Simulation summary

InGaNSb [R3m], (11-20) surface, 7.7 Å film by PBEsol -> ionization energy 4.48 eV
ordered Mo0.5W0.5S2 [C2/m], 2D slab, 1L by PET-MAD-S 1.6+D3(BJ) (machine-learned potential) -> formation energy -0.95 eV per atom
dipotassium sulfide [Fm-3m], Se_S, 1 out of 8 by HSE06@PBE -> calculated widest gap near the Fermi level 3.172 eV, calculated gap between filled and empty levels 3.172 eV
rock-salt yttrium monoarsenide [Fm-3m] by PBEsol -> density of states within about 0.4 eV of the Fermi level 0.119 states/eV per atom